Computed values

At the PET-MAD (a learned potential) level, Ge transfer between bridging O atoms on the same Si⁴⁺ (Si–O–Si angles 137° and 138°) around site 79 in a-SiO2 model A shows a site energy difference (final site minus initial site) of 0.137 eV and a migration barrier of 1.01 eV. According to OrbMol (a learned potential, on PBE0 structures), the insertion of Ga(CH3) into H3CH2Si-SH has a binding energy (BE) of the intermediate complex of 15.00 kJ mol⁻¹, an insertion barrier height of 57.48 kJ mol⁻¹ and a ΔrE of -106.67 kJ mol⁻¹. At the HSE06 + spin-orbit coupling level, Ga substituting for Ge in plane 5 (site 3, 3 Ge and 1 Si neighbors) at the a-Ti0.50(Si,Ge)0.50/Si0.5Ge0.5 interface, sample 9 shows a segregation energy with respect to a bulk site of -0.49 eV and a ΔΦBn of 1.06 eV. According to PET-MAD (a learned potential, unrelaxed), sample 14 of Si0.5Ge0.5 contacted by amorphous Ti0.50(Si,Ge)0.50 with the Si atom at site 1 of plane 2 (adjacent to 2 Ge and 2 Si) replaced by P has a segregation energy with respect to a bulk site of -0.501 eV. According to r²SCAN (VASP, on a learned potential's structure), the Si hop via Si1+–O–Si4+ at the (110) Si/SiO2 interface (model A, across 28, θ_Si–O–Si = 150°) has a formation energy referenced to the atom in crystalline Si of 2.22 eV and a site energy difference (final site minus initial site) of 2.20 eV. At the the mean of r²SCAN and BEEF-vdW level, oxygen on the (0001) face of rhenium subjected to +6.5% strain (remark: may be unconverged) shows a work function change at 1/4 ML of 0.10 eV. According to PET-MAD (a learned potential), an O adlayer on a monolayer Rh film on the Pt(111) substrate has an adsorption energy of oxygen at a coverage of 1/4 ML of -3.27 eV, an adsorption energy of oxygen on increasing the coverage from 1/4 to 1/2 ML of -2.96 eV, an oxygen adsorption energy for the coverage step from 1/2 to 1 ML of -2.17 eV and a perpendicular stretch frequency ν⊥ of O adatoms at 1/4 ML of 446 1/cm. According to HSE06 + spin-orbit coupling, S for Ge in plane 3 (site 3, with 1 Ti, 1 Ge and 2 Si as neighbours) at a contact of amorphous Ti0.62(Si,Ge)0.38 on Si0.5Ge0.5, sample 3 has a segregation energy with respect to a bulk site of -2.40 eV and a ΔΦBn of -0.514 eV. According to r²SCAN (VASP, relaxed, k points: 4), the gallium impurity occupying silicon site 3 in plane 2, surrounded by 4 Si, at an amorphous Ti0.50Si0.50 contact on silicon (sample 22) has a segregation energy with respect to a bulk site of -0.54 eV, a ΔΦBn of 0.369 eV and a volume increase due to the dopant of 1.89 Å^3. At the PET-MAD (a learned potential, unrelaxed) level, a substitutional carbon impurity at the amorphous-Ti0.50Si0.50-on-Si contact (sample 1, atomic plane 1, Si site 3, first shell of 3 Ti and 3 Si) shows a segregation energy with respect to a bulk site of 0.198 eV. At the the mean of r²SCAN and BEEF-vdW level, O2 on a monolayer of Pd on Pt(111), bare shows an activation barrier for dissociation of O2 of 0.00 eV, a dissociative chemisorption energy ΔE_diss of O2 of -2.24 eV and an initial work function before O2 adsorbs of 5.22 eV. According to the mean of r²SCAN and BEEF-vdW, atomic oxygen on the Ni(111) surface following a 3 L O2 exposure at 350 K has an adsorption energy of the last O atoms added of -2.38 eV and an integral adsorption energy per O atom of -2.41 eV. At the r²SCAN (VASP, relaxed) level, the selenium impurity occupying silicon site 1 in plane 2, surrounded by 4 Si, at an amorphous Ti0.33Si0.67 contact on silicon (sample 2) shows a segregation energy with respect to a bulk site of -1.59 eV, a ΔΦBn of -0.549 eV and a volume increase due to the dopant of 4.12 Å^3. According to r²SCAN, a substitutional aluminum impurity at the amorphous-Ti0.50Si0.50-on-Si contact (sample 10, atomic plane 1, Si site 2, first shell of 2 Ti and 2 Si) has a volume increase due to the dopant of 1.67 Å^3, a residual energy (dopant removed) of 0.00061 eV and an absolute value of the volume change that persists after the dopant is removed of 0.046 Å^3. According to a tunnelling model on HSE06 + spin-orbit coupling, the arsenic impurity occupying silicon site 3 in plane 3, surrounded by 4 Si, at an amorphous Y0.33Si0.67 contact on silicon (sample 4) has a log10(contact resistivity in ohm-cm²) of -9.34. According to HSE06 + spin-orbit coupling, a substitutional arsenic impurity at the amorphous-Ti0.50Si0.50-on-Si contact (sample 15, atomic plane 2, Si site 4, first shell of 1 Ti and 4 Si) has a segregation energy with respect to a bulk site of -0.57 eV and a ΔΦBn of -0.318 eV.